1. cubic Pb₂Pa₂O₇ (Fd3̄m, cubic): r²SCAN+rVV10 magnetic moment per atom 0.00 Bohr magnetons per atom